| Formula | System | Theory | Remark | Result |
|---|---|---|---|---|
| monoclinic HfO2(001) hydroxylated to 7.6 bridged OH groups/nm² | C atom (in C11H24N3Zr; bonded to H and 2 C; one of 4 alike) of reacted ZrCp(NMe2)3 (turned into C11H24N3Zr (with H from the slab, on Hf and O)), coverage 0.95 × 10¹⁴ cm⁻² | PBEsol ΔSCF on r2SCAN+rVV10 geometries | its lab check passed, but had no case like this; other products may be lower | core-level C 1s binding energy (from the vacuum level of the adsorbate-free surface, calibrated to one measured line) 288.64 eV |
| amorphous InGaZnO4 with a surface OH density of 6.9 nm⁻² | C atom (in C12H33N4Zr; bonded to 3 H and C; one of 4 alike) of reacted Zr(NEtMe)4 (turned into C12H33N4Zr (with H from the slab, on Ga and O)), coverage 0.43 × 10¹⁴ cm⁻² | PBEsol ΔSCF on r2SCAN+rVV10 geometries | its lab check passed, but had no case like this; one small patch, and a learned potential made the glass; the surface is metastable, as it has a lower form; other products may be lower | core-level C 1s binding energy (from the vacuum level of the adsorbate-free surface, calibrated to one measured line) 289.57 eV |
| monoclinic ZrO2(-111) hydroxylated to 4.5 bridged OH groups/nm² | C atom (bonded to 3 H and N; one of 6 alike) of intact adsorbed HfCp(NMe2)3, coverage 0.75 × 10¹⁴ cm⁻² | HSE06 ΔSCF on r2SCAN+rVV10 geometries | its lab check passed, but had no case like this; partly dissociated, with a bond stretched by over 18%; at best metastable, as a reacted form is lower; a bond of the surface opens | core-level C 1s binding energy (from the vacuum level of the adsorbate-free surface, calibrated to one measured line) 289.65 eV |
| bare TiO2 anatase (101) surface | C atom (bonded to 3 H and In; one of 3 alike) of intact adsorbed InMe3, coverage 0.86 × 10¹⁴ cm⁻² | HSE06 ΔSCF on r2SCAN+rVV10 geometries | its lab check passed, but had no case like this | core-level C 1s binding energy (from the vacuum level of the adsorbate-free surface, calibrated to one measured line) 288.38 eV |
| clean In0.5Ga0.5As(110) surface | C atom (bonded to 3 H and Si; one of 2 alike) of intact adsorbed SiMe2(NMe2)2, coverage 0.69 × 10¹⁴ cm⁻² | r2SCAN ΔSCF on r2SCAN+rVV10 geometries | its lab check passed, but had no case like this; the alloy is an ordered stand-in | core-level C 1s binding energy (from the vacuum level of the adsorbate-free surface, calibrated to one measured line) 289.44 eV |
| fluorine-passivated Si(100)-2×1 surface with a single F on every dimer atom | C atom (in CH2O2; bonded to H and 2 O, and to Si of the surface) of reacted HCOOH (inserted into a surface Si-Si bond), coverage 0.85 × 10¹⁴ cm⁻² | HSE06 ΔSCF on r2SCAN+rVV10 geometries | other products may be lower | core-level C 1s binding energy (from the vacuum level of the adsorbate-free surface, calibrated to one measured line) 293.59 eV |
| clean NiAl(110) surface | C atom (in a molecule with no bond to the surface; bonded to 3 H and Pt; one of 3 alike) of intact adsorbed Pt(MeCp)Me3, coverage 1.08 × 10¹⁴ cm⁻² | r2SCAN ΔSCF on r2SCAN+rVV10 geometries | its lab check passed, but had no case like this; the hole is probably overscreened in this small cell; a charge-transfer final state, so the main line may lie higher | core-level C 1s binding energy (from the Fermi level, calibrated to one measured line) 284.06 eV |
| hydroxylated α-Al2O3(0001) slab carrying 15.3 bridging OH groups per square nanometer of surface | C atom (in a molecule with no bond to the surface; bonded to H and 2 C; one of 4 alike) of intact adsorbed benzotriazole, coverage 0.73 × 10¹⁴ cm⁻² | HSE06 ΔSCF on r2SCAN+rVV10 geometries | its lab check passed, but had no case like this | core-level C 1s binding energy (from the vacuum level of the adsorbate-free surface, calibrated to one measured line) 289.58 eV |
| α-cristobalite SiO2 (101) with silanol number αOH = 4.9 nm⁻² (single silanols) | C atom (bonded to 3 H and C; one of 3 alike) of intact adsorbed Sc(MeCp)3, coverage 0.61 × 10¹⁴ cm⁻² | PBEsol ΔSCF on r2SCAN+rVV10 geometries | its lab check passed, but had no case like this; partly dissociated, with a bond stretched by over 18% | core-level C 1s binding energy (from the vacuum level of the adsorbate-free surface, calibrated to one measured line) 290.06 eV |
| monoclinic HfO2(001) sandwiched between Ti3AlC(001) electrodes | C atom (bonded to 5 Ti at 2.01 to 2.13 Å; 2.1 Å from the defect's centre; 2.0 Å into the electrode from the electrode's outer plane) at a Ti vacancy (in the electrode's outer plane) in a stack | LAK ΔSCF on r2SCAN geometries | atoms' shifts narrowly missed their lab check; one small model of the interface; atoms move off their sites; the stack's own moments are left out | core-level C 1s binding energy (from the Fermi level, calibrated to one measured line) 281.63 eV; core-level C 1s binding-energy shift (relative to the mean line inside the electrode without the defect) -0.37 eV |
| Ru(0001) (clean surface) | C atom (bonded to H and 2 C, and to Ru of the surface; C-C 1.44 to 1.46 Å, C-surface Ru 2.24 Å) of intact adsorbed Ru(acac)3, coverage 0.63 × 10¹⁴ cm⁻² | PBEsol ΔSCF on r2SCAN+rVV10 geometries | its lab check passed, but had no case like this; partly dissociated, with a bond stretched by over 18% | core-level C 1s binding energy (from the Fermi level, calibrated to one measured line) 284.37 eV |
| clean TiN(100) surface | C atom (in C2H6ClSi; bonded to 3 H and Si; one of 2 alike) of reacted SiMe2Cl2 (split into C2H6ClSi (on Ti) and Cl (on Ti)), coverage 0.86 × 10¹⁴ cm⁻² | PBEsol ΔSCF on r2SCAN+rVV10 geometries | its lab check passed, but had no case like this; other products may be lower; the hole is probably overscreened in this small cell | core-level C 1s binding energy (from the Fermi level, calibrated to one measured line) 284.27 eV |
| unterminated 4H-SiC(11-20) surface | C atom (in C2H5O; bonded to 3 H and C) of reacted EtOH (split into C2H5O (on Si) and H (on C)), coverage 0.93 × 10¹⁴ cm⁻² | PBEsol ΔSCF on r2SCAN+rVV10 geometries | other products may be lower | core-level C 1s binding energy (from the vacuum level of the adsorbate-free surface, calibrated to one measured line) 289.86 eV; core-level C 1s binding-energy shift (relative to the substrate's own line) 1.76 eV |
| bare Cu(100) | C atom (bonded to 3 H and N; one of 2 alike) of intact adsorbed SiMe3(NMe2), coverage 0.99 per nm² | PBEsol ΔSCF on r2SCAN+rVV10 geometries | its lab check passed, but had no case like this | core-level C 1s binding energy (from the Fermi level, calibrated to one measured line) 285.60 eV |
| Cl-terminated Si0.5Ge0.5(100)-(2×1) (one Cl per dimer atom) | C atom (bonded to H, N and C; one of 2 alike) of intact adsorbed pyridine, coverage 0.82 × 10¹⁴ cm⁻² | HSE06 ΔSCF on r2SCAN+rVV10 geometries | one random arrangement of the alloy; a bond of the surface opens; less sure, as electrons probably drifted into a level that the hole pulls down | core-level C 1s binding energy (from the vacuum level of the adsorbate-free surface, calibrated to one measured line) 292.00 eV |
| amorphous Ta2O5 with a surface OH density of 4.7 nm⁻² | C atom (in C4H12HfN2; bonded to 3 H and N; one of 4 alike) of the adsorbed product of the step O-H* + O-Hf(NMe2)3* → (O)2Hf(NMe2)2* + HNMe2 (earlier: Hf(NMe2)4 binds at O-H and loses NMe2 as HNMe2), coverage 0.79 × 10¹⁴ cm⁻² | HSE06 ΔSCF on r2SCAN+rVV10 geometries | its lab check passed, but had no case like this; one small patch, and a learned potential made the glass; the surface is metastable, as it has a lower form; the product may have lower forms | core-level C 1s binding energy (from the vacuum level of the adsorbate-free surface, calibrated to one measured line) 290.59 eV |